Formula & System & Method & Remark & Arrhenius activation energy of molecular desorption (400 °C) [eV] & Log10 of the rate constant of molecular desorption in s⁻¹ (250 °C) & Log10 of the rate constant of molecular desorption in s⁻¹ (400 °C) & Log10 of the rate constant of molecular desorption in s⁻¹ (550 °C) \\
\hline
amorphous SiO$_2$ with 4.1 OH/nm² & MoCl5 adsorbed on a full inhibitor layer of butanoic acid (bound by nPrCOOH + OH* → C4H7O2* + H2O; 3.4 per nm²), less one molecule per cell,, surface cell area 1.45 nm² & transition-state theory on HSE06-D3(BJ)//r2SCAN+rVV10 & not checked against measurements; one patch of a glass that a learned potential made; the slab has a lower form; with estimated vibrations & 1.14 & 6.7 & 9.2 & 10.8 \\